[ωB97M-V/C-PCM//B3LYP-D4 with no outer waters] [TiO(H2O)5]^2+ + H3PO4 <=> [TiO(H3PO4)(H2O)4]^2+ + H2O (aqueous), ligand, in any protonation state: phosphate (remark: not checked against measurements, and ωB97M-V/SMD's mean absolute error on binding constants is 8.1 log units): common logarithm of the reaction equilibrium constant at 25 °C = -0.3
[r2SCAN-D4/SMD//B3LYP-D4 with no outer waters and a literature proton hydration energy] ligand substitution in aqueous medium ([Ti(OH)4(H2O)2] + H⁺ + H2PO2⁻ ⇄ [Ti(H2PO2)(OH)3(H2O)2] + H2O), ligand, in any protonation state: hypophosphite (remark: not checked against measurements, and ωB97M-V/SMD's mean absolute error on binding constants is 8.1 log units): common logarithm of the reaction equilibrium constant at 25 °C = 11.4
[ωB97M-V/SMD//B3LYP-D4 with 12 explicit outer waters plus a DLPNO-CCSD(T) correction found without them] the aqueous equilibrium [TiF2(OH)2(H2O)2] + HF ⇌ [TiF3(OH)(H2O)2] + H2O (remark: not checked against measurements, and ωB97M-V/SMD's mean absolute error on binding constants is 1.8 log units): common logarithm of the reaction equilibrium constant at 25 °C = 3.2
[r2SCAN-D4/SMD//B3LYP-D4 with 12 explicit outer waters] the aqueous equilibrium [B(OH)4]⁻ + C2H4O2 ⇌ [B(C2H3O2)(OH)3]⁻ + H2O, ligand, in any protonation state: acetate (remark: not checked against measurements, and ωB97M-V/SMD's mean absolute error on binding constants is 1.8 log units): common logarithm of the reaction equilibrium constant at 25 °C = 1.0
[ωB97M-V/SMD//B3LYP-D4 with 12 explicit outer waters plus a DLPNO-CCSD(T) correction found without them] the aqueous equilibrium [VO2(H2O)4]⁺ + HF ⇌ [VOF(OH)(H2O)3]⁺ + H2O (remark: not checked against measurements, and ωB97M-V/SMD's mean absolute error on binding constants is 1.8 log units): common logarithm of the reaction equilibrium constant at 25 °C = -5.4
[ωB97M-V/SMD//B3LYP-D4 with 12 explicit outer waters] the aqueous equilibrium [WO2(OH)2(H2O)2] + H3PO4 ⇌ [WO2(H2PO4)(OH)(H2O)2] + H2O, ligand, in any protonation state: phosphate (remark: not checked against measurements, and ωB97M-V/SMD's mean absolute error on binding constants is 1.8 log units): common logarithm of the reaction equilibrium constant at 25 °C = 1.1, standard Gibbs free energy of reaction at 25 °C = -6.3 kJ/mol
[ωB97M-V/SMD//B3LYP-D4 with 12 explicit outer waters plus a DLPNO-CCSD(T) correction found without them] aqueous equilibrium [SiO(OH)3]⁻ + C6H5NO2 ⇌ [Si(C6H4NO2)(OH)4]⁻, ligand, in any protonation state: picolinate (remark: not checked against measurements, and ωB97M-V/SMD's mean absolute error on binding constants is 1.8 log units): common logarithm of the reaction equilibrium constant at 25 °C = -1.5
[ωB97M-V/SMD//B3LYP-D4 with no outer waters] reaction of [GeF2(OH)2(H2O)2] with HF in water to give [GeF3(OH)(H2O)2] and H2O (remark: not checked against measurements, and ωB97M-V/SMD's mean absolute error on binding constants is 8.1 log units): common logarithm of the reaction equilibrium constant at 25 °C = 6.3, standard Gibbs free energy of reaction at 25 °C = -36.1 kJ/mol
[ωB97M-V/C-PCM//B3LYP-D4 with no outer waters] the aqueous equilibrium [TiO(OH)4]²⁻ + C2H4O2 ⇌ [TiO(C2H3O2)(OH)3(H2O)]²⁻, ligand, in any protonation state: acetate (remark: not checked against measurements, and ωB97M-V/SMD's mean absolute error on binding constants is 8.1 log units): common logarithm of the reaction equilibrium constant at 25 °C = 6.3
[DLPNO-CCSD(T)/CBS//B3LYP-D4 plus ωB97M-V/SMD solvation with no outer waters] aqueous 1:1 reaction between [Hf(HO2)(O2)(OH)3(H2O)]²⁻ and neutral H2O2 yielding [Hf(HO2)2(O2)(OH)2]²⁻ with loss of 2 H2O, ligand, in any protonation state: peroxide (remark: not checked against measurements, and ωB97M-V/SMD's mean absolute error on binding constants is 8.1 log units): common logarithm of the reaction equilibrium constant at 25 °C = 4.6
[LC-ωPBE-D3(BJ)/SMD//B3LYP-D4 with no outer waters] reaction of [SiO2(OH)2]²⁻ with C4H6O6 in water to give [Si(C4H3O6)(OH)3]²⁻ and H2O, ligand, in any protonation state: L-tartrate (remark: not checked against measurements, and ωB97M-V/SMD's mean absolute error on binding constants is 8.1 log units): common logarithm of the reaction equilibrium constant at 25 °C = 31.1
[ωB97M-V/SMD//B3LYP-D4 with 12 explicit outer waters] the aqueous equilibrium [Zr(OH)2(H2O)6]²⁺ + C2H5NO2 ⇌ [Zr(C2H5NO2)(OH)2(H2O)4]²⁺ + 2 H2O, ligand, in any protonation state: glycinate (remark: not checked against measurements, and ωB97M-V/SMD's mean absolute error on binding constants is 1.8 log units): common logarithm of the reaction equilibrium constant at 25 °C = 0.6, standard Gibbs free energy of reaction at 25 °C = -3.5 kJ/mol
[ωB97M-V/SMD//B3LYP-D4 with 12 explicit outer waters] aqueous equilibrium [WO3(OH)]⁻ + Cl⁻ + H2O + H⁺ ⇌ [WO2Cl(OH)2(H2O)]⁻ (remark: not checked against measurements, and ωB97M-V/SMD's mean absolute error on binding constants is 1.8 log units): common logarithm of the reaction equilibrium constant at 25 °C = 1.2, standard Gibbs free energy of reaction at 25 °C = -6.7 kJ/mol
[PBE0-D3(BJ)/SMD//B3LYP-D4 with no outer waters] reaction of aqueous Ge(OH)4 with HF to form GeF(OH)3(H2O) (remark: not checked against measurements, and ωB97M-V/SMD's mean absolute error on binding constants is 8.1 log units): common logarithm of the reaction equilibrium constant at 25 °C = 1.9
[ωB97M-V/SMD//B3LYP-D4 with no outer waters] reaction of [Si(OH)4] with C6H5NO2 in water to give [Si(C6H4NO2)(OH)3] and H2O, ligand, in any protonation state: picolinate (remark: not checked against measurements, and ωB97M-V/SMD's mean absolute error on binding constants is 8.1 log units): common logarithm of the reaction equilibrium constant at 25 °C = -3.9, standard Gibbs free energy of reaction at 25 °C = 22.0 kJ/mol
[ωB97M-V/SMD//B3LYP-D4 with no outer waters and a literature proton hydration energy] reaction [PtCl2(OH)4]²⁻ + Cl⁻ + H⁺ ⇌ [PtCl3(OH)3]²⁻ + H2O in aqueous solution (remark: not checked against measurements, and ωB97M-V/SMD's mean absolute error on binding constants is 8.1 log units): common logarithm of the reaction equilibrium constant at 25 °C = 12.5, standard Gibbs free energy of reaction at 25 °C = -71.2 kJ/mol
[PBE0-D3(BJ)/SMD//B3LYP-D4 with no outer waters] reaction of [MoO4]²⁻ with C4H6O5 in water to give [MoO2(C4H3O5)(OH)]²⁻ and H2O, ligand, in any protonation state: L-malate (remark: not checked against measurements, and ωB97M-V/SMD's mean absolute error on binding constants is 8.1 log units): common logarithm of the reaction equilibrium constant at 25 °C = 9.6
[ωB97M-V/C-PCM//B3LYP-D4 with no outer waters and a literature proton hydration energy] ligand substitution in aqueous medium ([NbO(OH)3(H2O)2] + H⁺ + HSO4⁻ ⇄ [Nb(SO4)(OH)3(H2O)2] + H2O), ligand, in any protonation state: sulfate (remark: not checked against measurements, and ωB97M-V/SMD's mean absolute error on binding constants is 8.1 log units): common logarithm of the reaction equilibrium constant at 25 °C = 1.2
[DLPNO-CCSD(T)/CBS//B3LYP-D4 plus ωB97M-V/SMD solvation with no outer waters] reaction of aqueous MoO2(OH)2(H2O) with C6H6O to form MoO2(C6H5O)(OH)(H2O)2, ligand, in any protonation state: phenolate (remark: not checked against measurements, and ωB97M-V/SMD's mean absolute error on binding constants is 8.1 log units): common logarithm of the reaction equilibrium constant at 25 °C = -1.6
[r2SCAN-D4/SMD//B3LYP-D4 with 12 explicit outer waters] reaction [PtCl5(OH)]²⁻ + Cl⁻ + H⁺ ⇌ [PtCl6]²⁻ + H2O in aqueous solution (remark: not checked against measurements, and ωB97M-V/SMD's mean absolute error on binding constants is 1.8 log units): common logarithm of the reaction equilibrium constant at 25 °C = 2.2
[ωB97M-V/C-PCM//B3LYP-D4 with no outer waters and a literature proton hydration energy] ligand substitution in aqueous medium ([Hf(OH)4(H2O)2] + H⁺ + HSO3⁻ ⇄ [Hf(SO3)(OH)2(H2O)3] + H2O), ligand, in any protonation state: sulfite (remark: not checked against measurements, and ωB97M-V/SMD's mean absolute error on binding constants is 8.1 log units): common logarithm of the reaction equilibrium constant at 25 °C = 9.1
[ωB97M-V/C-PCM//B3LYP-D4 with no outer waters] the aqueous equilibrium [Hf(OH)4(H2O)2] + NH3 ⇌ [Hf(NH3)(OH)4(H2O)] + H2O (remark: not checked against measurements, and ωB97M-V/SMD's mean absolute error on binding constants is 8.1 log units): common logarithm of the reaction equilibrium constant at 25 °C = 3.0
[DLPNO-CCSD(T)/CBS//B3LYP-D4 plus ωB97M-V/SMD solvation with no outer waters] [Zr(OH)2(H2O)6]^2+ + C2H4O2 <=> [Zr(C2H3O2)(OH)(H2O)6]^2+ + H2O (aqueous), ligand, in any protonation state: acetate (remark: not checked against measurements, and ωB97M-V/SMD's mean absolute error on binding constants is 8.1 log units): common logarithm of the reaction equilibrium constant at 25 °C = 0.9
[ωB97M-V/SMD//B3LYP-D4 with no outer waters] reaction of [NbO(OH)3(H2O)2] with NH2OH in water to give [NbO(NH2OH)(OH)3(H2O)] and H2O, ligand, in any protonation state: hydroxylamine (remark: not checked against measurements, and ωB97M-V/SMD's mean absolute error on binding constants is 8.1 log units): common logarithm of the reaction equilibrium constant at 25 °C = 2.7, standard Gibbs free energy of reaction at 25 °C = -15.4 kJ/mol